Computed values

crystal & case & functional & remark & result \\
\hline
α-cristobalite SiO2(101) with 4.9 single silanols per nm² & MoOCl4 adsorbed, 1.63 nm² cell & r²SCAN+rVV10 & - & shortest distance from the molecule's Mo to the surface's O 2.46 Å; shortest distance from the molecule's Cl to the surface's H 2.45 Å; net Bader charge of the adsorbed molecule -0.01 e \\
oxygen vacancy in amorphous In–Zn–O (In:Zn = 2:1) & averaged over O sites with 2 In + 1 Zn neighbours & r2SCAN & a learned potential made the glass; not checked against measurements & energy relative to the average O site (charge +2) -0.25 eV \\
acac-release step SiH3OC(CH3)(CHC(CH3)(O))* ⟶ acac* + SiH3* at the Ru(0001) surface & acac: acetylacetonate & harmonic transition-state theory on optB88-vdW//rev-vdW-DF2 & the same calculation in rev-vdW-DF2 missed its lab check on barriers; it probably has a faster way to split; only an estimate, as no saddle converged; a reactant or product has no intact minimum & log10 of the backward rate constant in s⁻¹ (300 °C, per site at unit coverages) 4.9 \\
B1 MgO & B_{O}, charge state +3, off-site B (interstitial–vacancy-like), free-carrier scattering neglected, defect concentration 1×10²⁰ cm⁻³ & r²SCAN + T-matrix and Boltzmann transport & this method missed its lab check on dopants that give free carriers; the defect's scattering is probably a little low & mean phonon-defect scattering rate from the force-constant change alone (2 THz) 8.8 ns⁻¹; mean phonon-defect scattering rate from the force-constant change alone (3 THz) 45 ns⁻¹; mean phonon-defect scattering rate from the force-constant change alone (4 THz) 150 ns⁻¹; mean phonon-defect scattering rate from the force-constant change alone (6 THz) 240 ns⁻¹; mean phonon-defect scattering rate from the force-constant change alone (8 THz) 230 ns⁻¹; mean phonon-defect scattering rate from the force-constant change alone (12 THz) 270 ns⁻¹ \\
a free-standing (001) film of 6 cation layers cut from monoclinic (P21/c) HfO2 & with 1 NH3 taken up on each face per 26 Å² cell & HSE06 on r²SCAN+rVV10 geometries & not checked against measurements; sensitive to the arrangement of H; the k-mesh can miss a band edge & electron affinity (from the bulk band edge, face with the higher vacuum level) 1.57 eV; electron affinity (from the bulk band edge, face with the lower vacuum level) 1.37 eV \\
TiN(111), with a full layer of NH in the places of the next N versus amorphous SiO2 with 4.1 OH per nm² & initial uptake of RuO4 with no inhibitor, under 10 Pa of precursor & transition-state theory on optB88-vdW//r²SCAN+rVV10 (no better than guessing on published processes) & r2SCAN+rVV10 missed its lab check on sticking probabilities; first steps on ideal surfaces, not a film's selectivity; one patch of a glass that a learned potential made; the limits are for a further step that takes 1 s or no time; the slab has a lower form; this approach missed its lab check on selectivity; uptake on NH-covered TiN may be too high & lower limit of log10 of the uptake rate on NH-covered TiN over that on SiO2 (150 °C) 10.1; lower limit of log10 of the uptake rate on NH-covered TiN over that on SiO2 (250 °C) 9.0; lower limit of log10 of the uptake rate on NH-covered TiN over that on SiO2 (350 °C) 8.2; upper limit of log10 of the uptake rate on NH-covered TiN over that on SiO2 (150 °C) 22.2; upper limit of log10 of the uptake rate on NH-covered TiN over that on SiO2 (250 °C) 21.1; upper limit of log10 of the uptake rate on NH-covered TiN over that on SiO2 (350 °C) 20.3 \\
low-density amorphous InGaZnO4 (5.53 g/cm³) & O atom (bonded to 2 Ga and 1 Zn; 2.95 Å from the defect) at an O vacancy holding two H (charge 0; as two H on metals; the missing O was bonded to 1 Ga and 2 Zn; nearest metals Zn at 1.7 Å, Ga at 2.2 Å, Zn at 2.6 Å, Zn at 3.3 Å and Ga at 3.7 Å) & r2SCAN & not checked against measurements; a learned potential made the glass; includes a lasting rearrangement of the glass; with the core hole its sign may differ & initial-state O 1s binding-energy shift (relative to its element's mean in the defect-free film) -0.43 eV; initial-state O 1s binding-energy shift (relative to the same atom without the defect) -0.17 eV \\
diamond (C) & Zr_{C}, electrically neutral & PBEsol (partly with r²SCAN force constants) + T-matrix and Boltzmann transport & the same calculation in r2SCAN missed its lab check; rough, as it's largely extrapolated to long waves; from a small supercell, whose images affect the defect strongly & lattice thermal conductivity at 300 K (1e21 defects/cm³) 118 W/(m K) \\